{"compound": "t-ZrO2 (100) slab in vacuum (P42/nmc, 8 cation layers)", "system": "H2O adsorbed on both surfaces at 5 per 37 Å² each, indexed to lattice parameters 3.6, 3.6 and 5.2 Å", "method": "LDA on r2SCAN+rVV10 geometries", "remark": "the same calculation in r2SCAN+rVV10 missed its lab check", "surface energy per unit area (mean of both faces, relative to the crystal and free H2O at 0 K) [J/m²]": -1.46}
{"compound": "unsupported 8-cation-layer HfO2 (-101) slab cleaved from the monoclinic P21/c phase", "system": "HF uptake: 1 per 35 Å² per face", "method": "PBEsol on r2SCAN+rVV10 geometries", "remark": "not checked against measurements", "surface energy per unit area (mean of both faces, relative to the crystal and free HF at 0 K) [J/m²]": 0.39, "relative energy ΔE taking the bulk m-phase (P21/c) and isolated HF at 0 K as zero [meV per cation]": 105.3, "energy of adsorption on the initially bare film, per HF (negative when energetically favoured) [eV]": -2.396}
{"compound": "unsupported 6-cation-layer Hf0.5Zr0.5O2 (111) slab cleaved from the monoclinic P21/c phase", "system": "Hf and Zr ordered on alternating planes, unpassivated", "method": "r2SCAN on r2SCAN+rVV10 geometries", "remark": "not checked against measurements", "surface energy per unit area (mean of both faces) [J/m²]": 1.41, "energy above the bulk monoclinic (P21/c) polymorph [meV per cation]": 359.4, "absolute electrostatic potential energy difference between the vacuum regions on either side of the slab [eV]": 0.02}
{"compound": "nickel monoaluminide (NiAl)", "space_group": "#221", "system": "(401)-oriented surface, miscut from aluminum-terminated (100), not reconstructed, energetically preferred edge in PBEsol at the middle of the chemical potential range, most undercoordinated atom Al with 8 neighbors, 0.5 Al atoms per period short of the bulk-plus-terrace count", "method": "r2SCAN+rVV10 on rescaled PBEsol geometries", "remark": "not checked against measurements", "surface energy per unit area (chemical potentials midway between the pure elements' limits) [J/m²]": 2.32}